DFT results

Crystal; Functional; Remark; Transition-state energy relative to the adsorbed reactant [eV]
SiH3SiHSiH3* dissociation into SiH3SiH* and SiH3* on the Ni/Si-terminated NiSi(111) surface; optB88-vdW//rev-vdW-DF2; "the same calculation in rev-vdW-DF2 missed its lab check; an earlier saddle may be higher"; 0.57